Computed values

* Ca₂SeH₂ (I4/mmm): r2SCAN-L formation energy -1.24 eV/atom
* HfIn₂ intermetallic (P4/mmm): rVV10 formation energy -0.05 eV/atom
* VCuPd₂ intermetallic (I-4m2): HSE06 formation energy -0.37 eV/atom
* Hg₃Zn₂STe₄ (Cm): vdW-DF3-opt1 (remark: doubtful: it includes the strain energy of another functional's geometry) formation energy -0.23 eV/atom
* Hf₃N₄ (hafnium nitride) (R-3m): r2SCAN+SOC formation energy -1.79 eV/atom
* Ti₂Al₃Ag₃ intermetallic (Pm): HSE06 (remark: doubtful: the cells may differ in a second way, such as a distortion that only some of them made, so their differences needn't come from the stated change) formation energy -0.16 eV/atom
* W₃Rh₂Pt intermetallic (P3m1): MS2 formation energy 0.01 eV/atom
* Cs₃SO₄H (P-43m): PBEsol formation energy -1.54 eV/atom
* Rb₂Pt₃Se₄ (rubidium platinum selenide) (Fmmm): PBEsol formation energy -0.65 eV/atom
* Ca2ScNbO6 (Fm-3m): PBEsol formation energy -3.08 eV/atom
* CuTl₃P₂Te₂ (P-4m2): PET-OMat-S+D3(BJ) (machine-learned potential) formation energy 0.11 eV/atom
* BaSrS₂O₈ (R-3): r2SCAN+D3(BJ) formation energy -2.46 eV/atom
* TaNbWCu intermetallic (P4mm): optB88-vdW formation energy 0.05 eV/atom
* Y₆ZnAg intermetallic (I4/mmm): PBEsol formation energy -0.15 eV/atom
* Mg₂SnGeP₄ (I-4): PBEsol formation energy -0.29 eV/atom
* Hf₃VC₄ (hafnium vanadium carbide) (Pm-3m): PET-MAD-S 1.6 (machine-learned potential) formation energy -0.89 eV/atom